[r²SCAN] a-InGaZnO (In:Ga:Zn = 1:3:2), O atom (bonded to 2 Ga and 1 Zn; to 2 Ga and 2 Zn without the defect; 3.93 Å from the defect) at interstitial H (charge -1; as H on metal; nearest metals Ga at 1.6 Å, Zn at 1.8 Å, Ga at 3.1 Å, In at 3.2 Å and Ga at 3.3 Å) (remark: such values missed their lab check; a learned potential made the glass; usually not the lowest form at this charge): nuclear quadrupole coupling constant C_Q of ¹⁷O = 4.60 MHz, η_Q = 0.48